Mg$_7$Ag$_5$In in Imm2 / DFT (r2SCAN) / mean net atomic charge of Mg from Bader analysis 1.38 e / mean net atomic charge of Ag from Bader analysis -1.71 e / mean net atomic charge of In from Bader analysis -1.09 e
C$_4$H$_8$ErNO$_8$ in P2$_1$ / r2SCAN+rVV10 / electron mass 22° off the a-axis 3.8 m_0 / conduction-band effective mass along b 4.9 m_0 / electron effective mass m$_e$* at 13° to [101] 17 m_0
Fr$_2$K$_5$O$_2$Cl$_3$ in I4/mmm / r2SCAN+rVV10 / m$_h$* (ab plane) 1.4 m_0 / m$_h$* (∥ c) 32 m_0
MgRh$_2$Ga$_3$ in Cmmm / DFT (r2SCAN) / reflectivity at 450 nm 29 % / reflectivity at 550 nm 46 % / reflectivity at 633 nm 58 % / reflectivity at 650 nm 59 %
FeCo3 in P21/m / DFT (r2SCAN) / magnetic moment per atom 2.1 μB per atom
K2Pu2HfTe6 in C2/m / r2SCAN+rVV10 / EFG tensor eigenvalue V$_{zz}$ for K -0.81 ×10²¹ V/m² / η$_Q$(K) 0.21 / absolute value of eQV_zz/h at the potassium nucleus 1.18 MHz / frequency of the uppermost K NQR line 0.594 MHz / EFG tensor eigenvalue V$_{zz}$ for Hf 3.42 ×10²¹ V/m² / η$_Q$(Hf) 0.98
LaCu2Al in R-3m / DFT (r2SCAN) / σ$_{abs}$/V for a small spherical nanoparticle in water at λ = 400–700 nm 25 μm²/μm³ / σ$_{abs}$/V for a small spherical nanoparticle in water at λ = 700–1350 nm 4.8 μm²/μm³
MnPdCu$_6$ in P-6m2 / DFT (r2SCAN) / V/N 12 Å³ per atom
CuPd$_2$O$_4$ in Fd-3m / r2SCAN+U / ΔE$_f$ -0.6 eV per atom
YFeCoGe2 in I-4m2 / DFT (r2SCAN) / V/N 16 Å³ per atom
K3AgCo2Cl8 in P-3m1 / r2SCAN+U+rVV10 shifted to the HSE06 gap / ordinary refractive index at 589 nm 1.70 / refractive index n in the crystallographic c direction at λ = 589 nm 1.74
BaCu(CO$_3$)F$_2$ in P6$_3$/m / DFT (r2SCAN) / compression modulus 73 GPa